DFT results

## TiGe2, (0001) film, about 11 Å thick, with Ta for the outermost Ti
r2SCAN results
average DOS within approximately ±0.2 eV of the Fermi level: 0.624 states/eV per atom

## tetragonal CsAgCl$_{2}$ (100) surface, slab thickness = 12.4 Å
HSE06 results
IP: 6.10 eV

## HfPtS2Se2 (space group P-3m1)
r²SCAN+rVV10 results
length of lattice vector a: 3.665 angstrom
cell parameter along the c axis: 11.54 angstrom

## WPt3Ni (space group C2/c), (110) surface, 8.4 Å film
HSE06 results
average DOS within approximately ±0.2 eV of the Fermi level: 0.640 states/eV per atom

## tetragonal ScVAu$_{4}$ (101) surface (space group P4/mmm), slab thickness = 12.8 Å
PBEsol results
work function: 4.84 eV

## cubic Ba$_{2}$AlTaO$_{6}$ (space group Fm-3m), Nb atom occupying a Ta lattice site, site fraction 1/4
r2SCAN results
length of lattice vector a: 7.974 angstrom
mean distance between the dopant and its 6 nearest neighbours: 2.013 angstrom
volume change per atom: 0.021 %

## trigonal Zr$_{4}$SnSe$_{5}$Te$_{5}$ (space group P3m1), As atom occupying a Te lattice site (site 5 of 5), site fraction 1/15
r2SCAN results
remark: doubtful: it includes the strain energy of another functional's geometry
energy of substitution: 1.30 eV

## trigonal TaSi$_{2}$ (space group P3$_{2}$12), Mo atom occupying a Ta lattice site, site fraction 1/9
r2SCAN results
energy of substitution: 0.18 eV

## HgPF6Br, In substituting for Hg in a sheet, 25% In
HSE06 results
remark: doubtful
computed largest spacing between adjacent energy levels near the Fermi level: 2.881 eV

## Mo3P (space group I-42m), Se substituting for P, 12.5% Se
r2SCAN results
average DOS within approximately ±0.4 eV of the Fermi level: 0.679 states/eV per atom

## rhombohedral Ir$_{2}$Pd$_{3}$ (space group R-3m), Pt atom occupying a Pd lattice site (next to 3 Ir and 9 Pd), site fraction 1/21
r2SCAN results
length of lattice vector a: 2.745 angstrom
cell parameter along the c axis: 33.53 angstrom
mean distance between the dopant and its 12 nearest neighbours: 2.752 angstrom
volume change per atom: 0.075 %

## rhombohedral MgLa$_{2}$SnO$_{6}$ (11-20) surface (space group R-3), slab thickness = 5.7 Å
MACE-MPA-0 (machine-learned potential) results
surface energy σ: 0.94 J m-2

## tetragonal MnCu$_{3}$Al$_{4}$ (110) surface (space group P4/mmm), slab thickness = 6.2 Å
HISS results
computed bandgap energy: 0.00 eV

## Cu4GaTe5 (space group R3m)
OFR2 results
average DOS within approximately ±0.2 eV of the Fermi level: 0.584 states/eV per atom

## HfTiSi2O8 (space group Pm), Er substituting for Hf, 1 in 4
r2SCAN results
remark: doubtful: it includes the strain energy of another functional's geometry
energy of substitution: 2.82 eV

## orthorhombic Sn$_{2}$GeSiO$_{8}$ (010) surface (space group Imm2), slab thickness = 9.7 Å
WC results
EA: 6.09 eV

## orthorhombic ZnAs$_{2}$ (space group Pna2$_{1}$)
r2SCAN results
hole effective mass (harmonic mean over directions): 0.470 m_0
median of the energy distribution of optical transitions: 3.982 eV
measured: ZnAs2 (monoclinic, P21/c): hole mass = 2.45 m_e

## tetragonal FePt$_{2}$ (101) surface (space group I4$_{1}$/amd), slab thickness = 7.6 Å
r2SCAN results
average DOS within approximately ±0.2 eV of the Fermi level: 0.682 states/eV per atom
spin polarisation of the electronic states near the Fermi level: -29.13 %
largest single-site spin moment (m$_{max}$): 3.537 μ_B

## monoclinic MgCuInTe$_{3}$ (010) surface (space group Cm), slab thickness = 6.6 Å
HSE03 results
computed E$_{g}$ (direct): 1.514 eV

## CoNi2Zn (space group R-3m), (10-10) surface, 3.6 Å film
HSE06 results
remark: doubtful
work function: 4.19 eV

## monoclinic NaAgF$_{2}$ (space group C2/m)
HSE06 results
minimum distance between any two atoms: 2.049 angstrom

## orthorhombic Ti$_{2}$Ni (space group Cmcm)
OFR2 results
average DOS within approximately ±0.4 eV of the Fermi level: 1.033 states/eV per atom

## tetragonal Ba$_{2}$MgZn$_{3}$Ga$_{4}$ (space group P-4m2), neutral Ga vacancy (site 1 of 3), 30-atom cell, chemical potentials of the pure elements
r²SCAN+SOC results
remark: doubtful: it includes the strain energy of another functional's geometry
E$_{form}$: 0.94 eV

## orthorhombic VCo$_{2}$NiSi$_{5}$ (100) surface (space group Imm2), slab thickness = 3.7 Å
PBEsol results
surface energy σ: 1.98 J m-2